Calculated properties

Formula & System & Theory & Remark & Result \\
\hline
dimerized Si(100)-(2×1) with one terminal Si-F bond per dimer atom & etch step (*Si)2(*SiF)SiF + HF(g) → (*Si)2SiF2 + *SiHF (HF breaking the Si-Si dimer bond; doped with As; As in place of a subsurface Si, two bonds from the site), simulation cell of 1.18 nm² & r2SCAN+rVV10 & a state is metallic, and so sensitive to the k-mesh; for very heavy doping, and the dopant's effect is uncertain by about 0.1 eV; its k-points omit Γ, so the gap may be too wide & calculated electronic band gap of the product-adsorbed thin slab, with surface states included 0.00 eV \\
H-terminated Si0.5Ge0.5(100)-(2×1) with one H per dimer atom & etch step (*Ge)2(*GeH)SiH + HF(g) → (*Ge)(*GeH)SiHF + *GeH (HF breaking the Si-Ge back bond), Si site, starting coordination 1 H (1.49 Å) + 3 Ge (2.38, 2.39, 2.45 Å), rupture of the 2.39 Å bond, lateral cell area 1.22 nm² & HSE06-D3(BJ)//r2SCAN+rVV10 & its k-points omit Γ, so the gap may be too wide; one random arrangement of the alloy & calculated HOMO–LUMO gap of the thin slab before the step, including surface states 2.07 eV; energy of the highest occupied state of the initial slab, referenced to vacuum -5.27 eV; E_LUMO − E_vac of the slab before reaction -3.20 eV; calculated E_g of the thin slab at the TS, surface states included 1.98 eV; calculated electronic band gap of the product-adsorbed thin slab, with surface states included 2.15 eV \\
dimerized Ge(100)-(2×1) with one terminal Ge-H bond per dimer atom & etch step (*Ge)2(*GeH)GeH + HCl(g) → (*Ge)2(*GeH)GeCl + H2(g) (HCl replacing H), simulation cell of 1.28 nm² & HSE06-D3(BJ)//r2SCAN+rVV10 & its k-points omit Γ, so the gap may be too wide & calculated HOMO–LUMO gap of the thin slab before the step, including surface states 1.74 eV; energy of the highest occupied state of the initial slab, referenced to vacuum -5.10 eV; E_LUMO − E_vac of the slab before reaction -3.36 eV; calculated E_g of the thin slab at the TS, surface states included 1.74 eV; calculated thin-slab E_gap incl. surface states after reaction and desorption of any volatile product 1.75 eV; highest occupied energy level of the slab relative to vacuum after the reaction step and removal of any gaseous product -5.42 eV \\
amorphous SiO2 with a surface OH density of 4.1 nm⁻² & etch step (*O)3SiF + PF5(g) → (*O)2SiF2 + *OPF4 (PF5 breaking the Si-O back bond), Si site, starting coordination 1 F (1.56 Å) + 3 O (1.61, 1.62, 1.63 Å), rupture of the 1.61 Å bond, lateral cell area 1.45 nm² & HSE06-D3(BJ)//r2SCAN+rVV10 & one patch of a glass that a learned potential made; one site of one small amorphous model; the surface is metastable, as it has a lower form & calculated HOMO–LUMO gap of the thin slab before the step, including surface states 7.30 eV; energy of the highest occupied state of the initial slab, referenced to vacuum -9.00 eV; E_LUMO − E_vac of the slab before reaction -1.70 eV; calculated E_g of the thin slab at the TS, surface states included 7.21 eV; calculated electronic band gap of the product-adsorbed thin slab, with surface states included 7.45 eV \\
amorphous Si3N4 slab bearing 4.3 NH2 and 4.3 NH per square nanometer of surface & etch step (*N)2SiF2 + H2O(g) → (*N)SiF2(OH) + *NH (H2O breaking the Si-N back bond; once the site has reacted with 1 HF; the site also has a dative bond to *NH), at the Si that starts bonded to F at 1.64, F at 1.68, N at 1.86, N at 1.96 and N at 1.97 Å, whose 1.96 Å bond breaks, 1.16 nm² cell & HSE06-D3(BJ)//r2SCAN+rVV10 & one patch of a glass that a learned potential made; one site of one small amorphous model; the surface is metastable, as it has a lower form & calculated HOMO–LUMO gap of the thin slab before the step, including surface states 4.63 eV; energy of the highest occupied state of the initial slab, referenced to vacuum -5.87 eV; E_LUMO − E_vac of the slab before reaction -1.24 eV \\
fluorinated monoclinic ZrO2(-111), with 18.0 F per nm² & etch step *ZrF4 + HF(g) → *ZrF4-F + H (on 1 O) (HF splitting its H-F bond), at a site with one Zr that starts bonded to O at 1.97, O at 1.99, O at 2.24, F at 2.02, F at 2.07, F at 2.16 and F at 2.36 Å, 1.33 nm² cell & HSE06-D3(BJ)//r2SCAN+rVV10 & the product is barely a minimum; the surface is metastable, as it has a lower form & calculated electronic band gap of the product-adsorbed thin slab, with surface states included 5.77 eV \\
4H-SiC(0001) surface with each topmost Si atom terminated by one H atom & etch step (*C)3SiH + OH(g) → (*C)3Si• + H2O(g) (OH• taking H), simulation cell of 0.98 nm² & HSE06-D3(BJ)//r2SCAN+rVV10 & on the hexagonally stacked one of this polytype's two terraces & calculated HOMO–LUMO gap of the thin slab before the step, including surface states 3.44 eV; energy of the highest occupied state of the initial slab, referenced to vacuum -6.51 eV; E_LUMO − E_vac of the slab before reaction -3.07 eV; calculated thin-slab E_gap incl. surface states after reaction and desorption of any volatile product 2.21 eV; highest occupied energy level of the slab relative to vacuum after the reaction step and removal of any gaseous product -5.64 eV; vacuum-aligned lowest unoccupied level of the product slab, free of gaseous products -3.43 eV \\
fluorinated α-Al2O3(1-102), with 8.2 terminal F and 8.2 bridging F per nm² & etch step *AlF3 + HCl(g) → *AlF3-Cl + H (on 1 O) (HCl splitting its H-Cl bond), simulation cell of 1.22 nm² & r2SCAN+rVV10 & the saddle covers only a later part of the step; the surface is metastable, as it has a lower form & calculated E_g of the thin slab at the TS, surface states included 6.09 eV \\
clean AlN(11-20) & neutral In atom on Al's site, 1.07 nm² cell & HSE06-D3(BJ)//r2SCAN+rVV10 & its k-points omit Γ, so the gap may be too wide & calculated gap of the thin slab with its surface states (with In in the top atomic layer) 3.67 eV; highest occupied level of the slab (with In in the top atomic layer, relative to vacuum) -6.38 eV; lowest unoccupied level of the slab (with In in the top atomic layer, relative to vacuum) -2.72 eV; calculated gap of the thin slab with its surface states (with In in the second atomic layer) 4.63 eV; highest occupied level of the slab (with In in the second atomic layer, relative to vacuum) -6.63 eV; lowest unoccupied level of the slab (with In in the second atomic layer, relative to vacuum) -2.01 eV \\
AlN(10-10) surface passivated with one fluorine atom on every top-layer aluminum and one hydrogen atom on every top-layer nitrogen & etch step *AlF + *N + HF(g) + H2O(g) → *AlF-F + *N-H + H2O(g) (HF splitting its H-F bond over AlF and N, with H2O as the proton's relay), simulation cell of 0.93 nm² & HSE06-D3(BJ)//r2SCAN+rVV10 & - & calculated HOMO–LUMO gap of the thin slab before the step, including surface states 6.05 eV; energy of the highest occupied state of the initial slab, referenced to vacuum -9.18 eV; E_LUMO − E_vac of the slab before reaction -3.14 eV; calculated thin-slab E_gap incl. surface states after reaction and desorption of any volatile product 6.03 eV; highest occupied energy level of the slab relative to vacuum after the reaction step and removal of any gaseous product -9.33 eV; vacuum-aligned lowest unoccupied level of the product slab, free of gaseous products -3.30 eV \\
H-covered InP(001)-2×2 & reaction P2(g) → P2* (adsorption of a growth species), one H on each dimer, 1.39 nm² cell & HSE06-D3(BJ)//r2SCAN+rVV10 & its k-points omit Γ, so the gap may be too wide & calculated gap of the thin slab with its surface states (before adsorption) 1.90 eV; highest occupied level of the slab (before adsorption, relative to vacuum) -5.30 eV; lowest unoccupied level of the slab (before adsorption, relative to vacuum) -3.40 eV; calculated gap of the thin slab with its surface states (with the molecule adsorbed) 1.80 eV; highest occupied level of the slab (with the molecule adsorbed, relative to vacuum) -5.44 eV; lowest unoccupied level of the slab (with the molecule adsorbed, relative to vacuum) -3.64 eV \\
unpassivated GaN(10-10) surface & etch step *Ga + *NH2 + HF(g) → *Ga-F + NH3(g) (HF turning NH2 into NH3; once the site has reacted with 2 HF), simulation cell of 0.99 nm² & HSE06-D3(BJ)//r2SCAN+rVV10 & - & calculated HOMO–LUMO gap of the thin slab before the step, including surface states 2.94 eV; energy of the highest occupied state of the initial slab, referenced to vacuum -7.22 eV; E_LUMO − E_vac of the slab before reaction -4.27 eV; calculated E_g of the thin slab at the TS, surface states included 2.81 eV; calculated thin-slab E_gap incl. surface states after reaction and desorption of any volatile product 2.66 eV; highest occupied energy level of the slab relative to vacuum after the reaction step and removal of any gaseous product -8.19 eV \\